## WMoS<sub>2</sub>Se<sub>2</sub>, ultrathin sheet
DFT (PBE) results
valence band maximum below the vacuum level: 5.5 eV